DFT results

Q: What does r²SCAN ΔSCF give for a defect pair of calcium substituting for gallium and interstitial lithium in monoclinic gallium oxide (charge 0, on the Ga site with 6 O at 1.94 to 2.07 Å, atom: O with 1 Li at 1.79 Å, 2 Ga at 1.83 to 1.95 Å and 1 Ca at 2.23 Å, 1.8 Å from the defect) (remark: such values missed their lab check)?
A: The ΔE_B(O 1s) relative to the same site in the perfect lattice is -0.27 eV, the O 1s core-level shift with respect to the site-averaged pristine bulk value is -0.49 eV, the initial-state O 1s binding-energy shift with respect to the corresponding site in the pristine crystal is -0.44 eV and the final-state relaxation contribution to the O 1s BE shift from the perfect-lattice value at the same site is 0.17 eV.

Q: What does PBEsol ΔSCF on r²SCAN+rVV10 geometries give for an O atom (in O3; bonded to O, and to Si of the surface) of reacted O3 (turned into ClO3 (with Cl from the slab, on Si)) on SiO2(101) (α-cristobalite, 4.9 Cl nm⁻²) (θ = 0.61 nm⁻²) (remark: not checked against measurements; other products may be lower; less sure, as electrons probably drifted into a level that the hole pulls down)?
A: The O 1s binding energy shift relative to O bonded to O in gas-phase O3 is -3.48 eV.

Q: What does r²SCAN ΔSCF on HSE06 geometries give for an added O atom (bonded to 2 Si at 1.64 to 1.65 Å with an angle of 136°; 0.7 Å into the Si from the interface) at a Si dangling bond (backed by three Si, a model of the Pb1 centre) with added O (charge 0; spin moment 1 μB; 0.6 Å into the Si from the interface) in a stack of (001)Si/SiO2 structure (remark: atoms' shifts narrowly missed their lab check; one small model of the interface; the mean of any spin-split line; the defect has rebonded away from its first site; includes this model's interface dipole)?
A: The O 1s CLS vs. mean BE inside defect-free a-SiO2 is -1.62 eV.

Q: What does PBEsol ΔSCF on r²SCAN+rVV10 geometries give for a surface O atom (bonded to 3 La, and to Si of the adsorbate; 0.5 Å above the adsorbate-free surface's top heavy atom) beside reacted SiH2I2 (split into H2ISi (on La and O) and I (on La)) on clean hexagonal La2O3(0001) (θ = 0.83 nm⁻²) (remark: its lab check passed, but had no case like this; the substrate's O line converged slowly; other products may be lower; a little less sure, as it converged slowly)?
A: The O 1s chemical shift referenced to the substrate's own O 1s line is 2.23 eV.

Q: What does PBEsol ΔSCF on r²SCAN+rVV10 geometries give for an O atom (bonded to C, and to Hf of the surface; accepting an H bond from O) of intact adsorbed HCHO on amorphous HfO2 surface at a coverage of 6.7 OH per nm² (θ = 0.84 nm⁻²) (remark: not checked against measurements; one small patch, and a learned potential made the glass; at best metastable, as a reacted form is lower; a bond of the surface opens)?
A: The O 1s binding energy shift relative to O bonded to C in gas-phase HCHO is -3.44 eV.

Q: What does HSE06 ΔSCF on r²SCAN geometries give for an O atom (of a hydroxyl; neighbours Ga at 2.06 Å (which has 5 O), In at 2.24 Å (4 O), In at 2.30 Å (5 O); H at 0.977 Å; 0.98 Å from the defect) at interstitial H (charge -1; as a hydroxyl; nearest metals Ga at 2.6 Å, In at 2.7 Å, In at 2.9 Å, In at 2.9 Å and Ga at 2.9 Å) in amorphous In-Ga oxide (In:Ga = 1:1) (remark: a learned potential made the glass; metals trap two of the electrons, and in HSE06 such forms are almost never as stable as charge +1; without the cell's charged background, about 0.2 eV higher per unit of positive charge)?
A: The O 1s XPS binding energy shift vs. the mean over O atoms in the defect-free film is 1.20 eV.